First-principles data

MS-PBEl gives SrCaScCuO$_6$ (space group F-43m, no. 216) (remark: doubtful: the cell and its end members may not have kept one structure) an enthalpy of mixing ΔH$_{mix}$ from the Fm-3m end members Sr$_2$ScCuO$_6$ and Ca$_2$ScCuO$_6$ of 3.245 meV atom⁻¹.